VW2 in I4/mmm, (001) surface, 9.2 Å film by PET-OMat-S (machine-learned potential) → surface energy 3.91 J/m2